First-principles data

TiAg (Fd-3m) / rev-vdW-DF2 / net magnetic moment 0.65 μB per atom
full-Heusler DyPd2Pb / TM / volume 19.6 Å³ per atom